Calculated properties

1. α-Y2Si2O7 (space group P-1), -1% uniaxial strain along [001]: DFT-PBEsol minimum optical phonon frequency ω_min at the Γ point (imaginary modes negative) 51.89 1/cm, relative permittivity εr (electronic contribution, averaged over directions) 3.563, direction-averaged n(0) 1.888 [experimental value: unstrained Y2Si2O7 (phase not stated): refractive index = 1.744 (at 589 nm, greatest principal value)]
2. C2H4N2S2 (space group P21/c), at 2 GPa: evGW@r2SCAN calculated smallest valence-to-conduction band gap at the same k-point 4.742 eV
3. Fe2Pd3Ni3 (space group Pmmm, No. 47), (001) plane strained biaxially by -3%: DFT-PBEsol cell parameter a 3.525 Å, length of lattice vector b 3.596 Å, unit cell dimension c 7.599 Å, calculated density 10.46 g/cm³, mean NN distance 2.518 Å, shortest Fe–neighbor distance in the first coordination shell 2.518 Å
4. YSc2In2N5 (space group R3m): DFT-PBEsol calculated E_gap 1.16 eV
5. W3Au (space group Pm-3n, No. 223), under uniaxial strain of -1.6% in the [111] direction: rev-vdW-DF2 (remark: doubtful) average DOS within approximately ±0.2 eV of the Fermi level 0.618 states/eV per atom
6. ZrRuCoMg (space group F-43m, No. 216), fixed ZrRuCoAl cell: AM05 calculated E_gap 0.00 eV
7. Cd2SnGeAs4 (space group I-42m), +1.5% shear strain between [110] and [001]: DFT-PBEsol average DOS within approximately ±0.2 eV of the Fermi level 0.111 states/eV per atom, elastic strain energy 0.598 meV atom⁻¹, τ_shear 0.478 GPa
8. GdH3 (space group P63/mmc, No. 194), (0001) plane strained biaxially by -1%: DFT (r2SCAN) average DOS within approximately ±0.2 eV of the Fermi level 0.023 states/eV per atom, spin polarization ratio near the Fermi energy 83.07 %, maximum spin magnetic moment on a single atom 6.771 μB, elastic strain energy 1.868 meV atom⁻¹, mean in-plane stress (negative in compression) -2.646 GPa
9. YScTl2S4 (space group P2/m, No. 10): PET-OMAD-S (machine-learned potential) minimum optical phonon frequency ω_min at the Γ point (imaginary modes negative) 31.05 1/cm
10. K2OsRuF12 (space group C2, No. 5): SevenNet-0 (machine-learned potential) formation energy -2.09 eV/atom
11. ordered Mg0.5Zn0.5Se (space group P3m1, No. 156), under uniaxial strain of +1.5% in the [0001] direction: DFT-PBEsol electron effective mass 0.13 m_e
12. Nb2Au4Cd3 (space group P-3m1, No. 164), fixed Zr2Au4Cd3 cell: WC calculated E_gap 0.00 eV
13. La3AsS (space group P21/m): hybrid DFT (HSE06) formation energy -1.59 eV/atom
14. gamma-Bi2Sn2O7, +2% biaxial strain in (110), no Poisson relaxation: hybrid DFT (HSE06) calculated smallest valence-to-conduction band gap at the same k-point 4.157 eV, elastic strain energy 12.52 meV atom⁻¹, mean in-plane stress (negative in compression) 7.425 GPa
15. Cu2SnTe3 (space group Imm2), +1% biaxial strain in the (010) plane: optB88-vdW V/N 30.9 Å3/atom
16. C10H7F2N3O (space group P-1, No. 2), at 0.5 GPa: HSE03 (remark: doubtful) mh* (harmonic average over directions) 2.288 m_e
17. wurtzite CdSe (space group P63mc), +1.2% uniaxial strain along [1-100]: OFR2 mh* (harmonic average over directions) 0.228 m_e, elastic strain energy 0.387 meV atom⁻¹, σ (uniaxial, tension positive) 0.489 GPa [experimental value: unstrained CdSe (P63mc): hole mass = 0.6 m_e]
18. BaCrS2 (space group P4/nmm, No. 129), (001) plane strained biaxially by -1.5%: DFT-PBEsol strain along the (001) plane normal 0.528 %
19. Ta5Ga6 (space group Cmmm, No. 65): DFT (r2SCAN) average DOS within approximately ±0.4 eV of the Fermi level 0.405 states/eV per atom
20. Ge3Si4C5 (space group P3m1, No. 156): DFT (LDA) average DOS within approximately ±0.4 eV of the Fermi level 0.175 states/eV per atom
21. Co4AuSn5 (space group P4/mmm, No. 123): LAK average DOS within approximately ±0.2 eV of the Fermi level 0.438 states/eV per atom, spin polarization ratio near the Fermi energy -15.09 %, maximum spin magnetic moment on a single atom 1.316 μB
22. Pd8SbP2 (space group C2/m, No. 12): DFT-PBEsol formation energy -0.51 eV/atom
23. ordered AlSe0.5S0.5 (space group R3m, No. 160): rev-vdW-DF2 electron effective mass 0.47 m_e
24. Ru2NiCu5 (space group C2/m, No. 12): DFT-PBEsol V/N 12.0 Å3/atom